Computed values

r2SCAN meta-GGA predicts that Ga2AlBAs4 (I-42m) has a volume of 20 Å³ per atom.